Calculated properties

1. (11-20)-oriented rhombohedral Co4Al3Ge surface (R-3m, #166): r²SCAN C adsorption energy (r2SCAN) 2.274 eV, ΔE_CH3* (r2SCAN) 0.66 eV, r²SCAN adsorption energy difference ΔE_C − ΔE_CH3 1.61 eV
2. MnNiSi (Pnma), (101) surface, slab: large: r²SCAN C adsorption energy (r2SCAN) 2.78 eV, O adsorption energy (r2SCAN) -0.37 eV, E_ads(C) − E_ads(O) (r2SCAN) 3.145 eV
3. (001)-oriented orthorhombic MgCoNi surface (Amm2, #38): r²SCAN C adsorption energy (r2SCAN) 1.837 eV, ΔE_CH3* (r2SCAN) 0.20 eV, r²SCAN adsorption energy difference ΔE_C − ΔE_CH3 1.63 eV
4. (100)-oriented orthorhombic MnCo6Al5 surface (Cmmm, #65), slab: large: r²SCAN C adsorption energy (r2SCAN) 1.832 eV